DFT results

rhombohedral ordered In$_{0.5}$Al$_{1.5}$O$_{3}$ in R3, O-site N (N$_{\mathrm{O}}$) (4-fold site), 16.7% N
functional: HSE06
remark: doubtful
calculated largest gap near E$_{F}$: 2.175 eV

orthorhombic SnC in Pnnm
functional: PBEsol
unit-cell edge length a: 5.857 Å
unit-cell edge length b: 6.244 Å
lattice parameter c: 3.528 Å
mass per unit volume: 6.729 g/cm3
average distance from each atom to its closest neighbor: 1.862 Å
minimum atomic pair distance r$_{min}$: 1.507 Å

CdSn2O3 in C2/m, (100) surface, 4.6 Å film
functional: r2SCAN
surface energy σ: 0.8 J m⁻²

CdO, (110) film, about 8 Å thick, with Mg for the outermost Cd
functional: PBEsol
calculated band gap: 0.0 eV

Ag2PdH2 in I4/mmm
functional: PBE
remark: doubtful: it relaxed to a cell whose proportions differ from the given one's by over 8%
mean atomic volume: 12 Å³/atom

tetragonal Ga$_{2}$Ta$_{3}$(100) slab in P4/mbm, 13.7 Å film
functional: WC
remark: doubtful: it includes the strain energy of another functional's geometry
surface energy σ: 2.9 J m⁻²

Al4SbAs3 in P-43m, neutral Sb vacancy, 32-atom cell
functional: PBE
remark: doubtful
net spin magnetic moment per cell: 0.989 μ_B

orthorhombic TiPtSi$_{2}$ in Pmn2$_{1}$
functional: PBEsol
unit-cell edge length a: 4.021 Å
unit-cell edge length b: 5.561 Å
lattice parameter c: 5.068 Å
mass per unit volume: 8.764 g/cm3
average distance from each atom to its closest neighbor: 2.542 Å
minimum atomic pair distance r$_{min}$: 2.522 Å

MnP-type PdSi in Pnma, (100) surface, 11.1 Å film
functional: LDA
work function φ: 5.0 eV

hexagonal RhCu(11-20) slab in P-6m2, 6.7 Å film
functional: PBE
average distance from each atom to its closest neighbor: 2.550 Å
geometric slab thickness excluding atomic radii: 5.155 Å
minimum atomic pair distance r$_{min}$: 2.501 Å

rhombohedral NbS$_{2}$ in R-3m, atomically thin sheet, 3 layers
functional: LDA
work function φ: 5.6 eV

PtNiZn2, (110) film, about 9 Å thick ({101} on the underlying tetragonal axes), with Co for the outermost Ni
functional: PBEsol
DOS near E$_{F}$ (about ±0.2 eV): 0.745 states/eV per atom
near-E$_{F}$ spin polarization: -52.03 %
maximum local spin moment: 1.235 μ_B